r2SCAN meta-GGA gives TaVN2 (tantalum vanadium nitride) (Pmm2) a DOS near EF (about ±0.2 eV) of 0.070 states/eV per atom.

DFT (PBEsol) predicts that CoAg (Pm-3m) (remark: doubtful: it includes the strain energy of another functional's geometry) has a total energy with respect to the Cmmm structure of 50.35 meV per atom.

r2SCAN meta-GGA gives TiVO4 (titanium vanadium oxide) (I-4m2) (+2.4% (001) biaxial strain) a net magnetic moment μ of 0.17 μ_B/atom.

DFT (PBE) predicts that TiSi2O6 (C2) (-3% biaxial strain in the (001) plane, other dimensions held) has a calculated direct gap Eg,dir of 4.394 eV.

PET-OMat-S (machine-learned potential) predicts that WMo3N4 (P3m1) (-0.8% biaxial strain in the (0001) plane) has a V/N of 10.0 A^3/atom.

DFT (PBE) gives HfZrSe4 (hafnium zirconium selenide) (P2_1/m) (uniaxial strain ε = -2% along [100]) an electron effective mass m* of 0.36 m_e.

DFT-LDA predicts that B2 MgAg (Pm-3m) (remark: without LO-TO splitting) has a highest-frequency Γ mode without LO–TO splitting of 217 cm^-1.

MACE-MPA-0 (machine-learned potential) predicts that the Ba-Sr-Ga compound BaSrGa4 (Pmmm) (with the lattice vectors of BaCaGa4) (remark: without LO-TO splitting) has a highest-frequency Γ mode without LO–TO splitting of 199 cm^-1.